Computed values

| Compound | Functional | Remark | Result |
|---|---|---|---|
| one adsorbed Si atom on an Nb(100) substrate | transition-state theory on r2SCAN+rVV10 | this method missed its lab check on barriers | single-path hopping rate in the most favorable direction at 25 °C 3e-21 s⁻¹; single-path hopping rate in the most favorable direction at 100 °C 1.6e-14 s⁻¹; single-path hopping rate in the most favorable direction at 250 °C 7.1e-07 s⁻¹; single-path hopping rate in the most favorable direction at 400 °C 0.013 s⁻¹ |
| lone Co adatom on biaxially stretched single-layer WSe2 (3% tensile strain) | transition-state theory on HSE06//r2SCAN+rVV10 with r2SCAN+rVV10's prefactor | the same calculation in r2SCAN+rVV10 missed its lab check on barriers; the adatom is metastable, as it's lower once it enters or rearranges the surface; assumes that the spin changes freely along the path | single-path hopping rate in the most favorable direction at 25 °C 4.8e+09 s⁻¹; single-path hopping rate in the most favorable direction at 100 °C 2.5e+10 s⁻¹; single-path hopping rate in the most favorable direction at 250 °C 1.7e+11 s⁻¹; single-path hopping rate in the most favorable direction at 400 °C 4.8e+11 s⁻¹ |
| single sodium adatom on a bare GaN(10-10) surface | transition-state theory on r2SCAN+rVV10 | this method missed its lab check on barriers; may depend on the cell and k-mesh; the prefactor is assumed, and may be tenfold off | single-path hopping rate in the most favorable direction at 25 °C 6.5e+10 s⁻¹; single-path hopping rate in the most favorable direction at 100 °C 2e+11 s⁻¹ |
| a single Ir adatom on Au(111) under 1.5% of biaxial tension | transition-state theory on PBEsol with r2SCAN+rVV10's prefactor | not checked against measurements; functionals disagree on its spin | single-path hopping rate in the most favorable direction at 25 °C 4e+09 s⁻¹; single-path hopping rate in the most favorable direction at 100 °C 1.5e+10 s⁻¹; single-path hopping rate in the most favorable direction at 250 °C 6.4e+10 s⁻¹ |
| single adatom of W on Ta(110) with one quarter of its top-layer sites taken by Pb | transition-state theory on RPBE with r2SCAN+rVV10's prefactor | not checked against measurements; the adatom is metastable, as it's lower once it enters or rearranges the surface; the added element's arrangement is assumed | single-path hopping rate in the most favorable direction at 25 °C 1.4e-12 s⁻¹; single-path hopping rate in the most favorable direction at 100 °C 1.1e-07 s⁻¹; single-path hopping rate in the most favorable direction at 250 °C 0.038 s⁻¹; single-path hopping rate in the most favorable direction at 400 °C 46 s⁻¹ |
| single oxygen adatom on a bare RuO2(110) surface | transition-state theory on RPBE with rev-vdW-DF2's prefactor | the same calculation in r2SCAN+rVV10 missed its lab check on barriers; the slab's magnetism may be an artefact | single-path hopping rate in the most favorable direction at 25 °C 1.6e-10 s⁻¹; single-path hopping rate in the most favorable direction at 100 °C 5.3e-06 s⁻¹; single-path hopping rate in the most favorable direction at 250 °C 0.75 s⁻¹; single-path hopping rate in the most favorable direction at 400 °C 540 s⁻¹ |
| a single P adatom on Pd(111) | transition-state theory on r2SCAN+rVV10 with PBEsol's prefactor | this method missed its lab check on barriers; the slab's magnetism may be an artefact | single-path hopping rate in the most favorable direction at 25 °C 7.7e+07 s⁻¹; single-path hopping rate in the most favorable direction at 100 °C 7.4e+08 s⁻¹; single-path hopping rate in the most favorable direction at 250 °C 9.9e+09 s⁻¹; single-path hopping rate in the most favorable direction at 400 °C 4.1e+10 s⁻¹ |
| single adsorbed tungsten atom on (0001)-oriented titanium strained 3% in biaxial tension | transition-state theory on RPBE | not checked against measurements; functionals disagree on its spin; the prefactor is assumed, and may be tenfold off; only a scale, as the barrier is under 3 kT | single-path hopping rate in the most favorable direction at 400 °C 1.2e+12 s⁻¹ |